Task: estimate the r²SCAN+rVV10 result for wurtzite AlN with Sc on 50% of the cation sites ((0001) film at +2% biaxial strain, one quasi-random Al24Sc24N48 cell, single domain).
Answer: clamped-ion piezoelectric constant e33 -0.12 C/m2, internal-relaxation part of the piezoelectric stress coefficient e33 5.14 C/m2 and clamped-ion elastic modulus C33 315 GPa

Q: What does r²SCAN+rVV10 give for wz-AlN:Zn,Si with 16.7% Zn and 16.7% Si as percentages of all cation sites ((0001) film, εxx = εyy = -2%, single SQS cell (Al32Zn8Si8N48), single ferroelectric domain)?
A: The clamped-ion piezoelectric constant e33 is -0.64 C/m2, the internal-relaxation part of the piezoelectric stress coefficient e33 is 1.53 C/m2 and the clamped-ion elastic modulus C33 is 535 GPa.

Task: estimate the r²SCAN+rVV10 result for indium-doped wurtzite Al0.67Sc0.33N (8.33% of cation sites) (cell and ions relaxed to zero stress, one Al28Sc16In4N48 SQS cell, single ferroelectric domain).
Answer: clamped-ion piezoelectric constant e33 -0.56 C/m2, internal-relaxation part of the piezoelectric stress coefficient e33 2.91 C/m2 and clamped-ion elastic modulus C33 357 GPa

Q: What does r²SCAN+rVV10 give for wz-AlN:Ca,Ti with 16.7% Ca and 16.7% Ti as percentages of all cation sites ((0001) film, εxx = εyy = +1%, single SQS cell (Al32Ca8Ti8N48), single ferroelectric domain)?
A: The clamped-ion piezoelectric constant e33 is -0.54 C/m2, the internal-relaxation part of the piezoelectric stress coefficient e33 is 2.24 C/m2 and the clamped-ion elastic modulus C33 is 364 GPa.

Task: estimate the r²SCAN+rVV10 result for strontium-doped ZrO2 in the polar Pca2_1 phase, Sr on 3.12% of cation sites with compensating V_O on 1.56% of O sites (ε_biax = -2%, (001) film, one Zr31SrO63 SQS, monodomain, axes: 1 long, 3 along P (P = 0 in fluorite)) (remark: functionals disagree widely).
Answer: clamped-ion piezoelectric constant e33 0.64 C/m2 and internal-relaxation part of the piezoelectric stress coefficient e33 -1.69 C/m2

Q: What does r²SCAN+rVV10 give for hexagonal wurtzite AlN with 8.33% anion-site As doping (Al48N44As4 supercell, zero stress, monodomain)?
A: The clamped-ion piezoelectric constant e33 is -0.45 C/m2, the internal-relaxation part of the piezoelectric stress coefficient e33 is 1.84 C/m2 and the clamped-ion elastic modulus C33 is 441 GPa.

Task: estimate the r²SCAN+rVV10 result for wurtzite Al0.75Sc0.25N with Si on 2.08% of the cation sites and C on 2.08% of the anion sites (stress-free, one quasi-random Al35Sc12SiCN47 cell, single domain).
Answer: clamped-ion piezoelectric constant e33 -0.50 C/m2, internal-relaxation part of the piezoelectric stress coefficient e33 2.82 C/m2 and clamped-ion elastic modulus C33 390 GPa

Task: estimate the r²SCAN+rVV10 result for polar orthorhombic (space group No. 29) HfO2 with Ce on 12.5% of cation sites, the dopants arranged to fill adjacent cation planes normal to c in turn (fully relaxed Hf28Ce4O64 supercell, single-domain, x_1 along the long axis and x_3 along P, with P referenced to fluorite).
Answer: clamped-ion piezoelectric constant e33 0.62 C/m2, internal-relaxation part of the piezoelectric stress coefficient e33 -2.16 C/m2 and clamped-ion elastic modulus C33 437 GPa

Q: What does r²SCAN+rVV10 give for Sn-substituted wurtzite ZnO (cation-site fraction 4.17%) with compensating cation vacancies (cation-site fraction 4.17%) (cell and ions relaxed to zero stress, one Zn44Sn2O48 SQS cell, single ferroelectric domain)?
A: The clamped-ion piezoelectric constant e33 is -0.56 C/m2, the internal-relaxation part of the piezoelectric stress coefficient e33 is 2.35 C/m2 and the clamped-ion elastic modulus C33 is 295 GPa.

Task: estimate the r²SCAN+rVV10 result for wz-AlN:Ga,Y with 4.17% Ga and 4.17% Y as percentages of all cation sites (cell and ions relaxed to zero stress, one Al44Ga2Y2N48 SQS cell, single ferroelectric domain).
Answer: clamped-ion piezoelectric constant e33 -0.47 C/m2, internal-relaxation part of the piezoelectric stress coefficient e33 2.02 C/m2 and clamped-ion elastic modulus C33 455 GPa

Task: estimate the r²SCAN+rVV10 result for Pca2₁ HfO2 with Zr on 25% of cation sites, the dopants filling neighbouring cation planes one after another along b (fully relaxed Hf24Zr8O64 supercell, single-domain, x_1 along the long axis and x_3 along P, with P referenced to fluorite).
Answer: clamped-ion piezoelectric constant e33 0.63 C/m2, internal-relaxation part of the piezoelectric stress coefficient e33 -2.10 C/m2 and clamped-ion elastic modulus C33 447 GPa

Task: estimate the r²SCAN+rVV10 result for ferroelectric Pca21-phase Hf0.75Zr0.25O2 with uncompensated V_O (6.25% of O sites) (σ = 0, Hf24Zr8O60 SQS (one configuration), monodomain, direction 1 = longest axis, direction 3 = +P defined from the fluorite structure).
Answer: clamped-ion piezoelectric constant e33 0.61 C/m2, internal-relaxation part of the piezoelectric stress coefficient e33 -2.47 C/m2 and clamped-ion elastic modulus C33 418 GPa

Q: What does r²SCAN+rVV10 give for the polar Pca2₁ phase of Hf0.5Zr0.5O2 with 6.25 cat.% Sn (ε_biax = -2%, (001) film, one Hf15Zr15Sn2O64 SQS, monodomain, axes: 1 long, 3 along P (P = 0 in fluorite))?
A: The clamped-ion piezoelectric constant e33 is 0.66 C/m2, the internal-relaxation part of the piezoelectric stress coefficient e33 is -1.68 C/m2 and the clamped-ion elastic modulus C33 is 452 GPa.

Q: What does r²SCAN+rVV10 give for La,Gd-codoped polar orthorhombic (Pca2_1) ZrO2 with La on 6.25% and Gd on 6.25% of the cation sites and compensating vacancies on 3.12% of the O sites (σ = 0, Zr28La2Gd2O62 SQS (one configuration), monodomain, direction 1 = longest axis, direction 3 = +P defined from the fluorite structure) (remark: the polar phase is strongly distorted; functionals disagree widely)?
A: The clamped-ion piezoelectric constant e33 is 0.46 C/m2 and the internal-relaxation part of the piezoelectric stress coefficient e33 is -0.33 C/m2.

Q: What does r²SCAN+rVV10 give for yttrium-doped HfO2 in the polar Pca2_1 phase, Y on 6.25% of cation sites with compensating V_O on 1.56% of O sites (ε_biax = +1%, (111) film, one Hf30Y2O63 SQS, monodomain, axes: 1 long, 3 along P (P = 0 in fluorite))?
A: The clamped-ion piezoelectric constant e33 is 0.57 C/m2, the internal-relaxation part of the piezoelectric stress coefficient e33 is -1.81 C/m2 and the clamped-ion elastic modulus C33 is 433 GPa.

Task: estimate the r²SCAN+rVV10 result for wurtzite GaN with Y on 4.17% of the cation sites (stress-free, one quasi-random Ga46Y2N48 cell, single domain).
Answer: clamped-ion piezoelectric constant e33 -0.87 C/m2, internal-relaxation part of the piezoelectric stress coefficient e33 1.79 C/m2 and clamped-ion elastic modulus C33 444 GPa

Task: estimate the r²SCAN+rVV10 result for Y,Ce-codoped polar orthorhombic (Pca2_1) Hf0.5Zr0.5O2 with Y on 6.25% and Ce on 3.12% of the cation sites and compensating vacancies on 1.56% of the O sites (σ = 0, Zr15Hf14Y2CeO63 SQS (one configuration), monodomain, direction 1 = longest axis, direction 3 = +P defined from the fluorite structure).
Answer: clamped-ion piezoelectric constant e33 0.58 C/m2, internal-relaxation part of the piezoelectric stress coefficient e33 -1.97 C/m2 and clamped-ion elastic modulus C33 424 GPa

Q: What does r²SCAN+rVV10 give for wz-AlN:Zn,Hf with 8.33% Zn and 8.33% Hf as percentages of all cation sites ((0001) film, εxx = εyy = -2%, single SQS cell (Al40Zn4Hf4N48), single ferroelectric domain)?
A: The clamped-ion piezoelectric constant e33 is -0.62 C/m2, the internal-relaxation part of the piezoelectric stress coefficient e33 is 2.02 C/m2 and the clamped-ion elastic modulus C33 is 481 GPa.

Q: What does r²SCAN+rVV10 give for manganese-doped Hf0.5Zr0.5O2 in the polar Pca2_1 phase, Mn on 3.12% of cation sites with compensating V_O on 1.56% of O sites (σ = 0, Zr16Hf15MnO63 SQS (one configuration), monodomain, direction 1 = longest axis, direction 3 = +P defined from the fluorite structure)?
A: The clamped-ion piezoelectric constant e33 is 0.61 C/m2, the internal-relaxation part of the piezoelectric stress coefficient e33 is -1.96 C/m2 and the clamped-ion elastic modulus C33 is 430 GPa.

Task: estimate the r²SCAN+rVV10 result for aluminum-doped ZrO2 in the polar Pca2_1 phase, Al on 6.25% of cation sites with compensating V_O on 1.56% of O sites (ε_biax = +1%, (001) film, one Zr30Al2O63 SQS, monodomain, axes: 1 long, 3 along P (P = 0 in fluorite)).
Answer: clamped-ion piezoelectric constant e33 0.53 C/m2, internal-relaxation part of the piezoelectric stress coefficient e33 -1.93 C/m2 and clamped-ion elastic modulus C33 424 GPa

Q: What does r²SCAN+rVV10 give for yttrium-doped Hf0.5Zr0.5O2 in the polar Pca2_1 phase, Y on 6.25% of cation sites with compensating V_O on 1.56% of O sites (ε_biax = -1%, (001) film, one Hf15Zr15Y2O63 SQS, monodomain, axes: 1 long, 3 along P (P = 0 in fluorite))?
A: The clamped-ion piezoelectric constant e33 is 0.62 C/m2, the internal-relaxation part of the piezoelectric stress coefficient e33 is -1.78 C/m2 and the clamped-ion elastic modulus C33 is 440 GPa.

Q: What does r²SCAN+rVV10 give for wz-GaN:Li,Hf with 12.5% Li and 25% Hf as percentages of all cation sites (cell and ions relaxed to zero stress, one Ga30Hf12Li6N48 SQS cell, single ferroelectric domain)?
A: The clamped-ion piezoelectric constant e33 is -0.76 C/m2, the internal-relaxation part of the piezoelectric stress coefficient e33 is 3.52 C/m2 and the clamped-ion elastic modulus C33 is 371 GPa.

Task: estimate the r²SCAN+rVV10 result for Y,Nb-codoped polar orthorhombic ZrO2 (Pca2₁) with 6.25% Y and 6.25% Nb on the cation sites (σ = 0, Zr28Y2Nb2O64 SQS (one configuration), monodomain, direction 1 = longest axis, direction 3 = +P defined from the fluorite structure).
Answer: clamped-ion piezoelectric constant e33 0.66 C/m2, internal-relaxation part of the piezoelectric stress coefficient e33 -2.40 C/m2 and clamped-ion elastic modulus C33 420 GPa

Task: estimate the r²SCAN+rVV10 result for gadolinium-doped wurtzite GaN (8.33% of cation sites) ((0001) film, εxx = εyy = 0%, single SQS cell (Ga44Gd4N48), single ferroelectric domain).
Answer: clamped-ion piezoelectric constant e33 -0.88 C/m2, internal-relaxation part of the piezoelectric stress coefficient e33 1.93 C/m2 and clamped-ion elastic modulus C33 423 GPa

Q: What does r²SCAN+rVV10 give for wurtzite ZnO with Mg on 33.3% of the cation sites ((0001) film at +3% biaxial strain, one quasi-random Zn32Mg16O48 cell, single domain)?
A: The clamped-ion piezoelectric constant e33 is -0.36 C/m2, the internal-relaxation part of the piezoelectric stress coefficient e33 is 2.59 C/m2 and the clamped-ion elastic modulus C33 is 249 GPa.

Task: estimate the r²SCAN+rVV10 result for polar orthorhombic (Pca21) ZrO2 with N on 3.12% of the anion sites and compensating vacancies on 1.56% of the O sites (stress-free, Zr32O61N2 cell, single domain, axis 1 the long one and 3 along the polarization as counted from fluorite).
Answer: clamped-ion piezoelectric constant e33 0.62 C/m2, internal-relaxation part of the piezoelectric stress coefficient e33 -1.88 C/m2 and clamped-ion elastic modulus C33 426 GPa

Q: What does r²SCAN+rVV10 give for gadolinium-doped ZrO2 in the polar Pca2_1 phase, Gd on 6.25% of cation sites with compensating V_O on 1.56% of O sites (ε_biax = 0%, (111) film, one Zr30Gd2O63 SQS, monodomain, axes: 1 long, 3 along P (P = 0 in fluorite))?
A: The clamped-ion piezoelectric constant e33 is 0.61 C/m2, the internal-relaxation part of the piezoelectric stress coefficient e33 is -1.68 C/m2 and the clamped-ion elastic modulus C33 is 420 GPa.

Q: What does r²SCAN+rVV10 give for scandium-doped HfO2 in the polar Pca2_1 phase, Sc on 6.25% of cation sites with compensating V_O on 1.56% of O sites (ε_biax = 0%, (001) film, one Hf30Sc2O63 SQS, monodomain, axes: 1 long, 3 along P (P = 0 in fluorite))?
A: The clamped-ion piezoelectric constant e33 is 0.59 C/m2, the internal-relaxation part of the piezoelectric stress coefficient e33 is -1.83 C/m2 and the clamped-ion elastic modulus C33 is 449 GPa.

Task: estimate the r²SCAN+rVV10 result for the polar Pca2₁ phase of Hf0.5Zr0.5O2 with 6.25 cat.% Ge (ε_biax = -3%, (001) film, one Hf15Zr15Ge2O64 SQS, monodomain, axes: 1 long, 3 along P (P = 0 in fluorite)) (remark: functionals disagree widely).
Answer: clamped-ion piezoelectric constant e33 0.61 C/m2 and internal-relaxation part of the piezoelectric stress coefficient e33 -1.10 C/m2

Task: estimate the r²SCAN+rVV10 result for ferroelectric Pca21-phase Hf0.25Zr0.75O2 with uncompensated V_O (6.25% of O sites) (σ = 0, Zr24Hf8O60 SQS (one configuration), monodomain, direction 1 = longest axis, direction 3 = +P defined from the fluorite structure).
Answer: clamped-ion piezoelectric constant e33 0.64 C/m2, internal-relaxation part of the piezoelectric stress coefficient e33 -2.81 C/m2 and clamped-ion elastic modulus C33 399 GPa

Q: What does r²SCAN+rVV10 give for gadolinium-doped wurtzite Al0.67Sc0.33N (2.08% of cation sites) (cell and ions relaxed to zero stress, one Al31Sc16GdN48 SQS cell, single ferroelectric domain)?
A: The clamped-ion piezoelectric constant e33 is -0.51 C/m2, the internal-relaxation part of the piezoelectric stress coefficient e33 is 3.04 C/m2 and the clamped-ion elastic modulus C33 is 359 GPa.

Q: What does r²SCAN+rVV10 give for wurtzite AlN with In on 25% of the cation sites, with the dopants filling whole columns along c (stress-free, Al36In12N48 cell, single domain)?
A: The clamped-ion piezoelectric constant e33 is -0.54 C/m2, the internal-relaxation part of the piezoelectric stress coefficient e33 is 1.93 C/m2 and the clamped-ion elastic modulus C33 is 437 GPa.